Calculated properties

DFT-r2SCAN gives Ga$_{11}$Ti$_5$ [P4mm] an interband contribution to ε$_2$ at 0.5 eV of 50, an interband contribution to ε$_2$ at 0.75 eV of 36, an interband contribution to ε$_2$ at 1 eV of 28, an interband contribution to ε$_2$ at 1.25 eV of 31, an interband contribution to ε$_2$ at 1.5 eV of 29 and an interband contribution to ε$_2$ at 2 eV of 26. r2SCAN + spin-orbit coupling predicts that CaLuO(BO3) [Pnma] has a valence-band spin-splitting energy of 0.00 meV, a valence-band spin-splitting constant of 0.00 eV Å, a conduction-band spin splitting Δ$_c$ of 0.00 meV and a conduction-band spin-splitting constant α of 0.00 eV Å. DFT-r2SCAN gives Y6Sc2Mg [P42/mnm] an unscreened plasma frequency of 1.60 eV, a Fermi velocity v$_F$ (rms) of 1.76 ×10⁵ m/s, a product of resistivity and mean free path of 36.8 ×10⁻¹⁶ Ω m², a minimum plasma frequency of 1.13 eV, a maximum plasma frequency of 2.27 eV and a resistivity–mean free path product along the best axis of 18.8 ×10⁻¹⁶ Ω m². DFT-r2SCAN gives LuNa$_2$F$_6$ [P1] a d$_{NN}$(F–F) of 2.04 Å, a shortest Lu–F bond length of 2.17 Å and a shortest Na–F bond length of 2.26 Å.